Calculated properties

We ran DFT (r2SCAN) on monoclinic Sc6Sn2SiTe3 [#12] and found that its shortest Sn nearest-neighbour distance is 2.881 Å and its longest Sn bond length in the first coordination shell is 2.887 Å.